First-principles data

* SnGe3 (Cmcm), (001) surface, 4.2 Å film, hydrogen-capped: GGA-PBEsol calculated minimum direct band gap 1.950 eV
* Sc₂PBi (R3m), (112̄0) face, 3.7 Å thin film: HSE (remark: doubtful) calculated minimum direct band gap 0.354 eV